Relaxed structures from a DFT study of interstitial O near the interface of orthorhombic Hf0.5Zr0.5O2(100) on amorphous SiO2

They can include metastable forms and reference structures, such as a clean host or a free molecule. Learned potentials proposed many of the starting structures, and made any amorphous part.

A periodic cell (Hf25O175Si37Zr25, charge +1, net moment 1 μB), relaxed in r2SCAN:
262
Lattice="11.3069 0 0 0.0483 11.343 0 0 0 25.8547" pbc="T T T"
O 11.19 10.276 0.027
O 2.873 6.004 0.149
O 6.741 1.076 0.154
O 4.95 7.651 0.209
O 7.27 8.836 0.238
O 9.314 1.903 0.305
O 0.348 6.779 0.3
O 4.867 4.106 0.408
O 2.453 10.915 0.356
Zr 2.434 1.845 0.937
Hf 1.096 4.974 0.932
Zr 9.123 4.129 0.951
Hf 3.564 9.289 1.021
Zr 11.305 8.606 1.171
Zr 6.844 10.693 1.249
Zr 4.651 5.843 1.275
Hf 10.478 0.614 1.428
Hf 5.922 2.781 1.363
Hf 8.239 7.401 1.387
O 8.809 10.74 1.732
O 4.265 1.588 1.762
O 10.93 3.696 1.829
O 6.603 6.193 1.848
O 1.875 8.446 1.867
O 0.954 1.094 2.45
O 7.706 3.326 2.438
O 2.046 3.417 2.442
O 5.335 10.09 2.385
O 9.926 7.93 2.547
O 8.909 5.617 2.582
O 4.179 7.924 2.64
O 6.503 1.026 2.741
O 3.234 5.592 2.665
O 11.055 10.236 2.677
O 0.721 6.134 2.929
O 5.306 4.021 3.014
O 7.5 8.677 2.958
O 3.028 10.729 3.02
O 9.807 1.62 3.111
Zr 4.612 0.511 3.601
Zr 0.282 2.86 3.608
Zr 7.073 5.122 3.644
Zr 2.442 7.337 3.6
Zr 9.285 9.703 3.705
Hf 5.665 8.599 3.941
Hf 7.969 1.822 4.013
Hf 3.447 4.085 4.016
Hf 10.326 6.311 4.003
Hf 1.276 10.889 3.963
O 3.517 1.993 4.451
O 10.356 4.251 4.512
O 5.833 6.54 4.464
O 1.265 8.8 4.493
O 8.115 11.108 4.523
O 0.534 1.287 5.021
O 5.09 10.346 5.02
O 7.318 3.567 5.062
O 2.772 5.826 5.131
O 9.596 8.101 5.051
O 1.703 3.562 5.248
O 8.487 5.842 5.216
O 3.959 8.096 5.249
O 6.206 1.307 5.34
O 10.733 10.391 5.262
O 4.705 4.265 5.725
O 0.202 6.528 5.722
O 6.985 8.819 5.667
O 2.497 11.088 5.709
O 9.194 2.028 5.76
Zr 2.336 1.802 6.274
Zr 9.136 4.098 6.288
Zr 4.59 6.362 6.27
Zr 0.106 8.642 6.258
Zr 6.884 10.895 6.276
Hf 10.405 0.641 6.586
Hf 8.154 7.442 6.578
Hf 3.679 9.688 6.596
Hf 5.889 2.892 6.652
Hf 1.385 5.151 6.658
O 6.452 6.248 7.103
O 1.957 8.567 7.132
O 4.162 1.759 7.189
O 10.982 3.985 7.168
O 8.708 10.86 7.181
O 0.854 1.148 7.588
O 9.922 7.971 7.642
O 7.649 3.447 7.711
O 3.173 5.668 7.72
O 5.427 10.248 7.653
O 8.809 5.708 7.842
O 11.075 10.232 7.817
O 4.305 7.998 7.859
O 6.556 1.167 7.982
O 2.026 3.413 7.982
O 7.542 8.579 8.329
O 9.821 1.763 8.426
O 5.256 3.972 8.445
O 0.783 6.279 8.357
O 3.095 10.841 8.37
Zr 4.758 0.657 8.947
Zr 6.95 5.269 8.893
Zr 2.53 7.46 8.886
Zr 9.267 9.75 8.875
Zr 0.21 2.905 8.957
Hf 1.25 10.85 9.143
Hf 10.237 6.453 9.176
Hf 7.995 1.925 9.299
Hf 3.436 4.086 9.347
Hf 5.72 8.735 9.277
O 5.692 6.642 9.691
O 1.229 8.784 9.655
O 10.346 4.384 9.827
O 3.609 2.016 10.043
O 8.369 11.288 9.999
O 0.729 1.258 10.093
O 9.635 8.181 10.246
O 2.753 5.856 10.314
O 5.189 10.5 10.258
O 7.344 3.708 10.357
O 8.419 6.007 10.393
O 10.764 10.41 10.363
O 6.292 1.433 10.614
O 3.916 8.272 10.55
O 1.652 3.574 10.724
O 7.049 8.982 10.945
O 4.812 4.413 11.041
O 11.333 6.566 11.033
O 9.169 2.237 11.15
O 2.278 10.864 11.118
Zr 9.073 4.321 11.475
Zr 4.44 6.516 11.492
Zr 0.169 8.695 11.463
Zr 2.212 1.58 11.557
Hf 9.959 0.412 11.655
Zr 6.759 10.927 11.708
Hf 8.262 7.585 11.843
Hf 6.056 2.997 11.91
Hf 1.24 5.299 11.897
O 6.389 6.477 12.149
O 1.883 8.248 12.294
Hf 3.352 9.599 12.378
O 3.993 3.022 12.515
O 10.839 4.027 12.543
O 0.243 1.491 12.559
O 8.449 11.173 12.648
O 9.909 8.2 12.895
O 10.97 10.35 12.95
O 3.051 5.76 12.952
O 8.769 5.831 12.988
O 3.374 0.78 13.082
O 5.991 1.358 13.147
O 7.414 3.837 13.193
O 4.62 7.81 13.222
O 5.241 10.387 13.15
Si 0.114 2.825 13.431
O 1.709 3.244 13.523
O 7.321 8.343 13.548
Si 6.123 7.31 13.582
Si 4.794 0.488 13.832
O 4.246 3.388 13.83
O 0.784 5.926 13.788
Si 10.34 9.301 14.036
Si 7.785 5.172 14.124
O 2.707 9.863 14.24
Si 2.247 6.15 14.386
O 6.464 6.051 14.595
Si 2.787 3.476 14.726
O 10.728 2.542 14.815
O 0.31 8.722 14.827
O 9.206 9.636 15.138
Si 1.865 8.934 15.236
O 2.547 7.457 15.252
O 2.678 4.909 15.387
O 4.746 0.677 15.454
O 8.649 4.967 15.465
O 2.713 2.239 15.719
O 0.258 0.243 15.967
Si 10.882 1.684 16.188
O 9.45 7.357 16.399
Si 4.074 1.757 16.478
O 4.936 3.152 16.559
Si 9.171 8.948 16.625
O 9.371 1.435 16.681
Si 9.353 5.775 16.698
O 1.757 9.555 16.741
O 10.753 5.026 17.016
O 0.4 2.622 17.217
Si 0.496 10.479 17.167
O 7.406 3.054 17.277
O 7.743 9.151 17.415
O 10.418 9.642 17.419
Si 5.969 3.603 17.741
Si 8.58 2.15 17.893
O 3.735 1.281 17.98
Si 10.996 3.806 18.074
O 6.038 5.181 18.105
O 8.576 5.572 18.082
O 0.773 0.003 18.495
O 9.642 3.107 18.668
O 7.931 0.988 18.789
Si 7.04 8.911 18.893
Si 7.283 5.807 18.985
O 5.529 2.798 19.064
O 5.431 9.074 19.193
O 0.599 4.307 19.286
O 7.266 7.374 19.289
Si 4.297 1.825 19.426
O 1.214 6.888 19.659
O 7.784 9.926 19.905
Si 8.395 0.046 20.017
Si 0.275 10.956 19.971
O 10.027 11.278 20.044
O 0.521 9.378 20.064
O 4.857 0.574 20.245
Si 1.102 5.413 20.328
O 3.279 2.617 20.42
O 7.419 5.022 20.383
O 3.05 8.694 20.384
Si 1.507 8.22 20.546
Si 4.652 8.773 20.611
O 2.574 5.063 20.862
O 0.949 0.439 21.136
O 5.023 4.391 21.187
O 5.177 7.418 21.335
O 7.954 0.776 21.359
Si 3.523 3.905 21.417
O 0.15 5.499 21.642
Si 6.538 4.584 21.666
O 5.001 9.893 21.735
Si 4.702 0.132 21.802
O 1.046 7.92 22.074
O 7.132 3.194 22.211
O 3.242 0.434 22.352
Si 7.214 1.614 22.483
Si 1.67 0.655 22.55
O 5.754 0.957 22.711
O 6.496 5.735 22.811
Si 0.439 6.597 22.808
Si 5.467 6.991 22.875
O 3.338 3.691 23.019
O 1.37 2.133 23.144
O 4.092 6.656 23.645
O 10.393 6.758 23.671
O 6.187 8.185 23.73
O 1.222 10.918 23.663
O 8.136 1.448 23.804
O 1.609 6.191 23.836
Si 2.486 2.852 24.117
Si 2.82 6.928 24.642
O 3.298 1.734 24.942
O 2.659 8.461 25.139
Si 5.893 8.668 25.226
Si 1.142 11.103 25.25
Si 7.941 1.925 25.302
Si 10.193 6.443 25.26
O 1.865 3.584 25.48
O 10.688 4.795 25.519
O 5.22 10.097 25.601
O 7.437 3.422 25.662
O 0.598 1.228 25.779
O 8.646 5.902 25.813
O 9.692 7.991 25.848

A periodic cell (Hf25O175Si37Zr25, charge +2), relaxed in r2SCAN:
262
Lattice="11.3069 0 0 0.0483 11.343 0 0 0 25.8547" pbc="T T T"
O 11.192 10.269 0.035
O 2.865 5.998 0.118
O 6.732 1.071 0.162
O 4.934 7.664 0.236
O 9.306 1.894 0.305
O 0.35 6.771 0.304
O 7.266 8.835 0.253
O 2.461 10.93 0.34
O 4.864 4.124 0.408
Zr 2.411 1.839 0.971
Zr 9.113 4.112 0.959
Hf 1.089 4.975 0.98
Hf 3.587 9.345 1.114
Zr 11.312 8.601 1.18
Zr 4.649 5.857 1.288
Zr 6.846 10.696 1.26
Hf 10.469 0.605 1.431
Hf 5.908 2.776 1.358
Hf 8.234 7.39 1.393
O 8.806 10.73 1.733
O 4.251 1.582 1.771
O 10.925 3.68 1.834
O 6.6 6.184 1.849
O 1.884 8.438 1.863
O 7.69 3.311 2.436
O 5.334 10.072 2.399
O 0.947 1.075 2.457
O 2.03 3.395 2.455
O 9.924 7.917 2.544
O 3.19 5.571 2.632
O 8.901 5.602 2.582
O 6.486 1.017 2.74
O 4.174 7.901 2.67
O 11.05 10.223 2.679
O 0.705 6.121 2.924
O 5.29 4.022 3.009
O 7.498 8.654 2.969
O 3.024 10.695 2.986
O 9.798 1.608 3.111
Zr 4.617 0.501 3.62
Zr 0.264 2.84 3.628
Zr 2.435 7.314 3.622
Zr 7.068 5.105 3.652
Zr 9.28 9.687 3.713
Hf 7.958 1.807 4.017
Hf 3.438 4.068 4.012
Hf 10.31 6.297 4.011
Hf 5.67 8.573 3.966
Hf 1.27 10.87 3.971
O 3.502 1.975 4.443
O 10.343 4.235 4.514
O 5.826 6.516 4.47
O 1.262 8.783 4.488
O 8.099 11.091 4.516
O 0.524 1.265 5.027
O 5.078 10.325 5.024
O 7.306 3.548 5.065
O 2.768 5.8 5.118
O 9.587 8.082 5.051
O 1.694 3.541 5.248
O 8.477 5.822 5.215
O 6.185 1.29 5.326
O 3.952 8.069 5.268
O 10.733 10.37 5.261
O 4.689 4.237 5.729
O 0.204 6.51 5.714
O 6.975 8.799 5.675
O 2.5 11.067 5.696
O 9.182 2.005 5.756
Zr 2.329 1.784 6.284
Zr 9.124 4.074 6.294
Zr 4.577 6.333 6.286
Zr 0.098 8.619 6.265
Zr 6.867 10.881 6.282
Hf 10.389 0.618 6.594
Hf 8.141 7.419 6.582
Hf 3.666 9.663 6.612
Hf 5.87 2.866 6.661
Hf 1.379 5.124 6.663
O 6.437 6.226 7.112
O 1.943 8.543 7.139
O 4.157 1.723 7.179
O 10.972 3.961 7.164
O 8.699 10.817 7.162
O 0.846 1.122 7.593
O 9.908 7.951 7.637
O 7.633 3.428 7.72
O 3.159 5.643 7.714
O 5.423 10.211 7.66
O 8.802 5.681 7.829
O 11.063 10.209 7.82
O 4.287 7.966 7.88
O 6.55 1.139 7.963
O 2.015 3.392 7.98
O 0.772 6.265 8.35
O 7.525 8.53 8.341
O 9.791 1.743 8.412
O 3.08 10.809 8.365
O 5.25 3.933 8.475
Zr 6.951 5.237 8.894
Zr 2.521 7.416 8.899
Zr 9.238 9.733 8.877
Zr 4.76 0.614 8.951
Zr 0.191 2.879 8.956
Hf 1.235 10.826 9.138
Hf 10.221 6.433 9.164
Hf 7.968 1.91 9.309
Hf 5.709 8.677 9.297
Hf 3.436 4.019 9.375
O 5.657 6.556 9.72
O 1.248 8.779 9.674
O 10.342 4.369 9.815
O 3.545 1.961 9.964
O 8.321 11.271 9.961
O 0.641 1.207 10.107
O 9.619 8.163 10.238
O 2.746 5.799 10.318
O 5.162 10.44 10.261
O 7.319 3.703 10.389
O 8.412 5.991 10.385
O 10.741 10.38 10.354
O 6.229 1.421 10.599
O 3.903 8.176 10.582
O 1.623 3.532 10.697
O 7.023 8.941 10.944
O 11.325 6.568 10.995
O 9.162 2.225 11.138
O 2.333 10.871 11.141
O 4.638 4.219 11.242
Zr 2.204 1.567 11.515
Zr 9.067 4.316 11.483
Zr 4.446 6.386 11.526
Zr 0.137 8.685 11.462
Hf 10.01 0.426 11.64
Zr 6.76 10.931 11.696
Hf 8.259 7.577 11.836
Hf 1.206 5.285 11.859
Hf 6.079 3 11.971
O 6.395 6.4 12.166
O 1.847 8.246 12.31
Hf 3.392 9.509 12.296
O 10.859 4.028 12.515
O 0.295 1.508 12.597
O 8.495 11.095 12.575
O 9.881 8.251 12.891
O 10.989 10.378 12.93
O 3.558 1.238 12.967
O 2.897 5.854 12.977
O 8.82 5.861 12.981
O 6.18 1.273 13.125
O 5.121 10.477 13.097
O 7.552 3.837 13.182
O 4.629 7.756 13.216
Si 0.196 2.871 13.423
O 1.787 3.373 13.464
O 7.289 8.345 13.521
Si 6.134 7.264 13.588
O 0.611 6.097 13.688
Si 4.828 0.616 13.788
O 4.986 3.175 13.845
Si 10.309 9.364 14.024
Si 7.875 5.176 14.137
O 2.669 9.994 14.115
O 4.237 4.239 14.158
Si 2.036 6.311 14.375
O 6.547 6.043 14.615
O 10.84 2.671 14.828
Si 2.727 3.718 14.783
O 0.286 8.833 14.833
O 9.172 9.675 15.129
O 2.498 7.602 15.179
Si 1.853 9.096 15.17
O 4.73 0.757 15.414
O 2.277 5.083 15.45
O 8.744 4.993 15.474
O 2.775 2.409 15.664
O 0.267 0.334 15.943
Si 10.932 1.787 16.185
Si 4.099 1.86 16.447
O 9.482 7.405 16.41
O 9.408 1.576 16.641
O 4.994 3.217 16.612
Si 9.185 8.995 16.624
Si 9.393 5.824 16.726
O 1.792 9.698 16.684
O 10.797 5.1 17.079
Si 0.503 10.57 17.143
O 0.465 2.69 17.229
O 7.449 3.127 17.354
O 7.765 9.184 17.428
O 10.435 9.715 17.389
Si 6.001 3.637 17.817
O 3.707 1.372 17.94
Si 8.644 2.217 17.909
Si 11.061 3.859 18.102
O 8.577 5.616 18.084
O 6.042 5.212 18.198
O 0.752 0.086 18.483
O 9.713 3.154 18.701
O 8.04 0.999 18.758
Si 7.07 8.948 18.908
Si 7.313 5.852 19.027
O 5.553 2.78 19.107
O 5.457 9.098 19.198
O 0.699 4.327 19.299
O 7.312 7.419 19.327
Si 4.267 1.852 19.41
O 1.279 6.919 19.656
O 7.801 9.975 19.915
Si 8.442 0.08 20.02
O 0.588 9.411 19.999
Si 0.312 10.986 19.963
O 10.068 11.272 20.131
O 4.747 0.552 20.207
Si 1.169 5.45 20.332
O 3.285 2.663 20.431
O 7.469 5.072 20.428
O 3.087 8.733 20.433
Si 1.543 8.256 20.539
Si 4.693 8.809 20.621
O 2.635 5.125 20.902
O 1.028 0.447 21.122
O 5.075 4.385 21.236
O 7.971 0.858 21.324
O 5.213 7.449 21.342
Si 3.56 3.937 21.435
O 0.175 5.53 21.617
Si 6.588 4.621 21.704
O 5.063 9.93 21.741
Si 4.707 0.161 21.782
O 1.02 7.969 22.057
O 7.214 3.256 22.273
O 3.275 0.429 22.426
Si 7.237 1.664 22.468
Si 1.697 0.648 22.559
O 5.753 1.048 22.637
O 6.519 5.775 22.847
Si 0.433 6.632 22.78
Si 5.489 7.026 22.88
O 3.337 3.721 23.036
O 1.392 2.119 23.175
O 4.1 6.692 23.638
O 10.393 6.753 23.661
O 1.216 10.912 23.662
O 8.123 1.42 23.807
O 1.607 6.224 23.805
O 6.18 8.22 23.753
Si 2.494 2.873 24.124
Si 2.819 6.933 24.615
O 3.344 1.79 24.976
Si 10.196 6.431 25.245
O 2.637 8.447 25.179
Si 1.135 11.101 25.246
Si 7.932 1.914 25.298
Si 5.879 8.678 25.251
O 1.855 3.589 25.496
O 10.696 4.789 25.532
O 5.207 10.106 25.638
O 7.429 3.413 25.663
O 0.597 1.227 25.782
O 8.654 5.889 25.813
O 9.698 7.976 25.848

A periodic cell (Hf25O175Si37Zr25, charge +2), relaxed in r2SCAN:
262
Lattice="11.3069 0 0 0.0483 11.343 0 0 0 25.8547" pbc="T T T"
O 11.194 10.278 0.032
O 2.87 6.004 0.123
O 6.741 1.079 0.15
O 4.939 7.667 0.229
O 7.268 8.84 0.244
O 9.313 1.905 0.304
O 0.351 6.78 0.305
O 2.464 10.932 0.337
O 4.872 4.128 0.4
Zr 2.418 1.845 0.964
Zr 9.118 4.123 0.952
Hf 1.091 4.981 0.967
Hf 3.59 9.344 1.096
Zr 11.315 8.61 1.177
Zr 6.85 10.703 1.248
Zr 4.655 5.859 1.283
Hf 10.474 0.614 1.425
Hf 5.916 2.783 1.351
Hf 8.238 7.401 1.389
O 8.81 10.738 1.727
O 4.259 1.591 1.763
O 10.929 3.691 1.829
O 6.604 6.195 1.847
O 1.888 8.447 1.859
O 7.696 3.322 2.431
O 2.037 3.407 2.448
O 5.338 10.082 2.387
O 0.952 1.086 2.45
O 9.928 7.928 2.543
O 3.203 5.583 2.634
O 8.906 5.613 2.578
O 6.494 1.026 2.733
O 4.179 7.914 2.663
O 11.055 10.233 2.675
O 0.713 6.131 2.921
O 5.297 4.031 3.001
O 7.503 8.666 2.965
O 3.03 10.709 2.983
O 9.804 1.617 3.106
Zr 4.622 0.511 3.609
Zr 0.27 2.852 3.619
Zr 7.073 5.117 3.645
Zr 2.44 7.325 3.612
Zr 9.285 9.699 3.707
Hf 7.964 1.818 4.01
Hf 3.444 4.079 4.006
Hf 10.317 6.31 4.003
Hf 5.674 8.586 3.957
Hf 1.277 10.882 3.963
O 3.51 1.986 4.437
O 10.349 4.248 4.507
O 5.832 6.528 4.465
O 1.268 8.795 4.483
O 8.107 11.103 4.514
O 0.531 1.276 5.019
O 9.593 8.095 5.048
O 5.086 10.337 5.016
O 7.313 3.561 5.059
O 2.774 5.813 5.114
O 1.7 3.553 5.24
O 8.483 5.838 5.211
O 6.193 1.303 5.324
O 3.96 8.081 5.264
O 10.739 10.381 5.256
O 9.189 2.019 5.748
O 4.699 4.251 5.722
O 0.207 6.524 5.71
O 6.982 8.813 5.673
O 2.506 11.079 5.691
Zr 2.334 1.794 6.273
Zr 9.132 4.089 6.285
Zr 4.586 6.346 6.277
Zr 0.107 8.633 6.258
Zr 6.873 10.893 6.277
Hf 10.396 0.632 6.583
Hf 8.152 7.436 6.576
Hf 3.674 9.676 6.604
Hf 5.88 2.88 6.654
Hf 1.383 5.138 6.651
O 6.448 6.244 7.105
O 1.953 8.556 7.131
O 4.161 1.745 7.175
O 10.978 3.974 7.153
O 8.704 10.836 7.163
O 0.852 1.133 7.584
O 9.917 7.97 7.634
O 7.643 3.442 7.716
O 3.166 5.654 7.704
O 5.428 10.228 7.653
O 8.814 5.7 7.824
O 11.071 10.224 7.815
O 4.298 7.981 7.879
O 6.553 1.155 7.967
O 2.012 3.401 7.966
O 0.783 6.28 8.343
O 7.536 8.553 8.347
O 9.797 1.756 8.398
O 3.087 10.822 8.362
O 5.257 3.959 8.46
Zr 4.758 0.636 8.946
Zr 0.192 2.889 8.944
Zr 6.963 5.257 8.88
Zr 2.527 7.433 8.892
Zr 9.253 9.753 8.873
Hf 1.241 10.836 9.133
Hf 10.238 6.453 9.159
Hf 7.979 1.922 9.304
Hf 3.428 4.038 9.348
Hf 5.718 8.701 9.292
O 5.69 6.588 9.713
O 1.248 8.789 9.664
O 10.36 4.389 9.795
O 3.544 1.971 9.963
O 8.338 11.288 9.974
O 0.653 1.222 10.094
O 9.629 8.181 10.233
O 2.762 5.819 10.299
O 5.175 10.466 10.252
O 7.344 3.721 10.384
O 8.428 6.008 10.376
O 10.749 10.399 10.358
O 6.247 1.452 10.617
O 3.922 8.197 10.579
O 1.636 3.554 10.704
O 11.324 6.575 11.013
O 7.032 8.979 10.972
O 9.197 2.248 11.106
O 4.671 4.228 11.14
O 2.332 10.877 11.145
Zr 2.187 1.584 11.505
Zr 9.108 4.334 11.465
Zr 4.456 6.408 11.506
Zr 0.152 8.699 11.462
Hf 9.992 0.437 11.646
Zr 6.747 10.971 11.699
Hf 8.278 7.586 11.816
Hf 1.227 5.308 11.888
Hf 6.122 3.078 11.961
O 6.413 6.394 12.163
O 1.855 8.247 12.297
Hf 3.384 9.517 12.305
O 10.868 4.038 12.52
O 0.274 1.52 12.585
O 8.452 11.197 12.608
O 2.979 5.823 12.931
O 9.888 8.257 12.882
O 10.969 10.392 12.94
O 3.476 1.234 13.018
O 8.85 5.883 12.967
O 5.133 10.539 13.09
O 6.067 1.441 13.175
O 7.636 3.826 13.176
O 4.656 7.772 13.213
Si 0.18 2.872 13.432
O 1.774 3.348 13.483
O 5.046 4.302 13.536
O 7.308 8.337 13.533
Si 6.15 7.258 13.578
Si 4.781 0.654 13.805
O 0.722 5.988 13.764
Si 10.327 9.353 14.029
O 4.344 3.338 14.123
Si 7.934 5.174 14.122
O 2.697 9.966 14.133
Si 2.181 6.244 14.36
O 6.595 6.042 14.613
O 10.829 2.65 14.837
Si 2.77 3.579 14.769
O 0.31 8.796 14.808
O 9.191 9.658 15.136
O 2.545 7.563 15.176
Si 1.875 9.047 15.166
O 4.69 0.766 15.434
O 2.627 5.026 15.382
O 8.787 4.986 15.464
O 2.673 2.334 15.747
O 0.256 0.31 15.954
Si 10.908 1.758 16.192
O 9.497 7.393 16.419
Si 4.032 1.82 16.5
O 9.377 1.546 16.632
O 4.905 3.201 16.648
Si 9.197 8.981 16.633
Si 9.41 5.814 16.731
O 1.796 9.657 16.676
O 10.805 5.086 17.104
Si 0.519 10.541 17.143
O 0.418 2.654 17.261
O 7.395 3.094 17.309
O 7.774 9.171 17.432
O 10.449 9.693 17.4
Si 5.964 3.624 17.811
Si 8.595 2.196 17.885
O 3.697 1.316 17.994
Si 11.02 3.831 18.125
O 8.558 5.596 18.064
O 6.027 5.199 18.187
O 0.795 0.044 18.484
O 7.992 0.987 18.75
O 9.647 3.145 18.687
Si 7.074 8.935 18.911
Si 7.301 5.834 19.016
O 5.542 2.773 19.113
O 5.462 9.09 19.202
O 0.642 4.288 19.337
O 7.308 7.401 19.321
Si 4.275 1.83 19.445
O 1.239 6.895 19.658
O 7.812 9.959 19.918
Si 8.437 0.075 20.005
O 0.561 9.395 20.027
Si 0.313 10.974 19.958
O 10.069 11.295 20.072
O 4.795 0.548 20.243
Si 1.135 5.427 20.344
O 7.457 5.05 20.415
O 3.076 8.7 20.397
O 3.284 2.639 20.454
Si 1.529 8.234 20.534
Si 4.679 8.785 20.613
O 2.608 5.102 20.893
O 1.016 0.439 21.123
O 5.054 4.398 21.217
O 7.981 0.843 21.322
O 5.206 7.427 21.334
Si 3.548 3.932 21.436
O 0.159 5.517 21.64
Si 6.571 4.606 21.691
Si 4.714 0.133 21.809
O 5.027 9.896 21.75
O 1.041 7.949 22.062
O 7.17 3.227 22.255
O 3.275 0.429 22.423
Si 7.24 1.639 22.471
Si 1.696 0.649 22.554
O 5.778 0.982 22.679
O 6.514 5.757 22.838
Si 0.436 6.625 22.792
Si 5.487 7.011 22.875
O 3.342 3.725 23.04
O 1.395 2.123 23.164
O 4.098 6.686 23.636
O 10.395 6.77 23.667
O 6.186 8.205 23.745
O 1.216 10.915 23.66
O 8.148 1.433 23.801
O 1.607 6.212 23.819
Si 2.495 2.873 24.122
Si 2.822 6.933 24.617
O 3.341 1.786 24.97
Si 10.197 6.443 25.248
O 2.642 8.451 25.17
Si 5.884 8.677 25.239
Si 1.138 11.106 25.244
Si 7.943 1.924 25.292
O 1.858 3.591 25.491
O 10.696 4.799 25.526
O 5.212 10.107 25.62
O 7.436 3.421 25.656
O 0.602 1.234 25.777
O 8.654 5.901 25.811
O 9.699 7.989 25.849
